a-GaZnO (Ga:Zn = 1:1), Ga atom (bonded to 4 O; 3.96 Å from the defect) at interstitial H (charge -1; as a hydroxyl; nearest metals Zn at 2.2 Å, Zn at 2.3 Å, Ga at 2.4 Å, Ga at 2.5 Å and Zn at 2.6 Å); HSE06 on r²SCAN geometries (remark: such values missed their lab check; a learned potential made the glass; metals trap two of the electrons; includes a lasting rearrangement of the glass); quadrupole coupling C_Q of ⁷¹Ga -13.8 MHz
a-Ga$_{2}$O$_{3}$, Ga atom (bonded to 4 O; 2.94 Å from the defect) at an O vacancy holding two H (charge +2; as one H on metal and a hydroxyl; the missing O was bonded to 3 Ga; nearest metals Ga at 1.8 Å, Ga at 1.9 Å, Ga at 2.3 Å, Ga at 3.0 Å and Ga at 3.7 Å); HSE06 on r²SCAN geometries (remark: such values missed their lab check; a learned potential made the glass); quadrupole coupling C_Q of ⁷¹Ga -12.8 MHz